1. the reaction Al(Me-amd)(CH3)2* → Al(CH3)2* + Me-amd* on Al/Ni-terminated NiAl(110), Me-amd: N,N'-dimethylacetamidinate: rev-vdW-DF2 breaking Al-N bond distance at the TS 2.99 Å, magnitude of the imaginary frequency at the transition state in the rigid-slab approximation 50 cm^-1, transition-state net Bader charge of the adsorbate -0.20 e, ZPE correction to E_a,fwd -0.04 eV
2. reaction Al(N(CH3)2)2(Me-amd)* → Al(N(CH3)2)(Me-amd)* + N(CH3)2* on Al-terminated θ-CuAl2(001), Me-amd: N,N'-dimethylacetamidinate: rev-vdW-DF2 breaking Al-N bond distance at the TS 2.96 Å, magnitude of the imaginary frequency at the transition state in the rigid-slab approximation 72 cm^-1, transition-state net Bader charge of the adsorbate -0.99 e, ZPE correction to E_a,fwd 0.03 eV
3. the reaction Al(N(CH3)2)(Me-amd)* → Al(Me-amd)* + N(CH3)2* on Al/Rh-terminated RhAl(110), Me-amd: N,N'-dimethylacetamidinate: rev-vdW-DF2 breaking Al-N bond distance at the TS 2.66 Å, magnitude of the imaginary frequency at the transition state in the rigid-slab approximation 151 cm^-1, transition-state net Bader charge of the adsorbate 0.44 e, ZPE correction to E_a,fwd -0.05 eV
4. step Al(N(CH₃)₂)(C₂H₅)₂* → Al(C₂H₅)₂* + N(CH₃)₂* on the Al/Sc-terminated Al₃Sc(111) surface: rev-vdW-DF2 breaking Al-N bond distance at the TS 2.84 Å, magnitude of the imaginary frequency at the transition state in the rigid-slab approximation 120 cm^-1, transition-state net Bader charge of the adsorbate -1.01 e, ZPE correction to E_a,fwd -0.06 eV
5. reaction Al(Me-amd)(CH3)2* → Al(CH3)2* + Me-amd* on Al-terminated RuAl(100), Me-amd: N,N'-dimethylacetamidinate: rev-vdW-DF2 breaking Al-N bond distance at the TS 3.81 Å, magnitude of the imaginary frequency at the transition state in the rigid-slab approximation 76 cm^-1, transition-state net Bader charge of the adsorbate -0.84 e, ZPE correction to E_a,fwd 0.01 eV